Computed values

crystal; symmetry; system; functional; CBM effective mass [m0]
InAlP2; R3m; +2% biaxial strain in the (0001) plane; PBE; 0.11